Computed values

* 4H-carborundum, complex of a magnesium-for-silicon substitution and a magnesium-for-silicon substitution, 4H polytype, charge -1, spin 3/2, on the hexagonal site of Si and the quasi-cubic site of Si, about C1 symmetry, nucleus: C with 3 Si at 1.82 to 1.84 Å and 1 Mg at 2.10 Å, 3.21 Å from the atom with the most spin: HSE ¹³C Fermi contact term a 9.31 MHz, anisotropic ¹³C HFC A$_{aniso}$ (A∥ = A$_{iso}$ + 2A_aniso) 5.80 MHz, net spin within the atom's Voronoi cell 0.183 electrons, site-projected net spin of s character (PAW sphere) 0.007 electrons, p contribution to the site's PAW-sphere spin magnetisation 0.104 electrons
* diamond (carbon), complex of boron on a lattice site and magnesium on a lattice site, charge +1, spin 1, about C3v symmetry, nucleus: C with 4 C at 1.53 to 1.54 Å, 2.35 Å from the atom with the most spin, mean of 6 alike: DD-PBE0 on HSE06 geometries ¹³C Fermi contact term a 11.0 MHz, anisotropic ¹³C HFC A$_{aniso}$ (A∥ = A$_{iso}$ + 2A_aniso) 2.53 MHz, net spin within the atom's Voronoi cell 0.036 electrons